First-principles data

compound	case	theory	remark	bonded Si–Si distance [angstrom]	shortest Si–Ge bond [angstrom]	longest Si–Ge bond [angstrom]	Si–O bond length to the adsorbate [angstrom]
bare Si0.5Ge0.5(100), with buckled dimers (p(2×2))	surface Si atom (bonded to Si and 2 Ge, and to O of the adsorbate; 0.5 Å below the adsorbate-free surface's top heavy atom) beside intact adsorbed O3, coverage 0.82 per nm²	r2SCAN+rVV10	one random arrangement of the alloy; at best metastable, as a reacted form is lower	2.36	2.40	2.42	1.69